We ran r2SCAN+rVV10 on the Li2SrBr4(001) surface (space group Pnma) and found that its γ_surf is 0.3 J/m².
When CuCrTiSe4 (space group Imma) is calculated with r2SCAN, the ρ is 5.55 g/cc, the energy relative to the most stable decomposition products is -7 meV/atom, the cohesive energy of the solid is 4.09 eV/atom and the DOS at the Fermi level is 0.07 per eV per atom. Experimentally, CuCrTiSe4 (spinel, Fd-3m) has a density of 5.575 g/cm³ (X-ray density).
We ran HSE06 on AgAlCl4 (space group I-4) (remark: relaxed again to an a axis 10% longer than its try's) and found that its HSE06-calculated position of the strongest infrared absorption line is 482 cm⁻¹, its IR intensity of the strongest mode (HSE06) is 536 km/mol per formula unit, its volume-normalised total infrared band strength at the HSE06 level is 5.32 km/mol per Å³, its strongest IR line intensity normalized to the sum of all IR intensities, calculated with HSE06 is 52 % and its highest Γ-point phonon frequency without LO–TO splitting (HSE06) is 482 cm⁻¹.
When BaPbCl2F2 (space group P4/nmm) is calculated with r2SCAN+rVV10, the bulk modulus is 55 GPa.